## Sn2Se3S, isolated sheet
LDA (VWN) results
remark: doubtful: it includes the strain energy of another functional's geometry
mixing enthalpy ΔH_mix with respect to SnS2 and SnSe2 in the same 2D structure: 4.325 meV per atom